First-principles data

crystal & space group & theory & compliances at 0 K (S11) [1/TPa] & compliances at 0 K (S22) [1/TPa] & compliances at 0 K (S33) [1/TPa] & compliances at 0 K (S12) [1/TPa] & compliances at 0 K (S13) [1/TPa] & compliances at 0 K (S23) [1/TPa] \\
\hline
CaNiGe2 & Cmcm, No. 63 & r²SCAN & 9.86 & 10.7 & 9.51 & -3.41 & -0.46 & -4.99 \\
BaGa4O7 & Pmn21, No. 31 & r²SCAN & 14.2 & 14.7 & 14.8 & -3.93 & -2.37 & -2.91 \\
YWB4 & Pbam, No. 55 & r²SCAN & 2.15 & 2.19 & 2.49 & -0.29 & -0.41 & -0.47 \\
MnP-type PdGe & Pnma, No. 62 & r²SCAN & 9.47 & 15.9 & 9.54 & -6.46 & -0.92 & -6.32 \\